DD-PBE0 on HSE06 geometries run on diamond cubic silicon, Au_Si–B_Si complex, charge 0, spin 1, about C1 symmetry, nucleus: Si with 3 Si at 2.34 to 2.38 Å and 1 Au at 2.48 Å, 4.06 Å from the atom with the most spin (remark: the ground state is unsure) finished: ∫(ρ↑ − ρ↓) dV over the atom's Voronoi cell = 0.188 electrons
DD-PBE0 on HSE06 geometries run on beta-silicon nitride, C_N–C_N complex, charge -1, spin 1/2, on the N site with 3 Si at a mean 1.73 Å and the N site with 3 Si at a mean 1.73 Å, about C3h symmetry, nucleus: Si with 4 N at 1.70 to 1.74 Å, 4.3 Å from the atom with the most spin, mean of 3 alike (remark: this charge is never the stable one) finished: ∫(ρ↑ − ρ↓) dV over the atom's Voronoi cell = -0.001 electrons
r2SCAN on HSE06 geometries run on HfO2 [Pca21], interstitial O, charge +1, spin 1/2, about C1 symmetry, nucleus: Hf with 8 O at 2.04 to 2.30 Å, 2.19 Å from the atom with the most spin (remark: this charge is never the stable one; the electron may be partly the host's own) finished: ∫(ρ↑ − ρ↓) dV over the atom's Voronoi cell = -0.007 electrons
PBEsol on HSE06 geometries run on 4H-silicon carbide, P_Si–O_i complex, 4H polytype, charge 0, spin 1/2, on the hexagonal site of Si, about Cs symmetry, nucleus: P with 1 O at 1.59 Å and 3 C at 1.81 to 1.83 Å, part of the defect and with the most spin (remark: this charge is never the stable one) finished: ∫(ρ↑ − ρ↓) dV over the atom's Voronoi cell = 0.256 electrons
DD-PBE0 on HSE06 geometries run on α-quartz silica, Cu_Si, charge 0, spin 3/2, about C2 symmetry, nucleus: Si with 4 O at 1.61 to 1.63 Å, 3.11 Å from the atom with the most spin, mean of 2 alike, the lower in isotropic coupling's size of 2 such finished: ∫(ρ↑ − ρ↓) dV over the atom's Voronoi cell = 0.006 electrons